Simulation summary

the V-Cr compound V₃Cr₅ (P4/mmm, no. 123) (+1% (110) biaxial strain) was studied in DFT (r2SCAN), where its volume equals 12.0 Å³ per atom.